Simulation summary

| compound | space group | functional | result |
|---|---|---|---|
| tetragonal K4Mg3ZnAs4 | P-42m, #111 | r²SCAN | formation energy -0.79 eV per atom |
| trigonal Ni3PdAs4 | P-3m1, #164 | r²SCAN | density 8.12 g/cm³; energy above competing phases 34 meV/atom; cohesive energy 3.98 eV/atom; states at Fermi level 0.46 per eV per atom |
| monoclinic TaNb4C4N | C2/m, #12 | r²SCAN | volume 11.2 Å³ per atom |
| tetragonal Co2ZnGa | I4/mmm, #139 | r²SCAN | largest atomic moment 1.19 μB; magnetisation 0.00 T; size of the spin polarisation at Fermi level 0.00 %; lead of parallel spins over the best other order -35 meV per magnetic atom |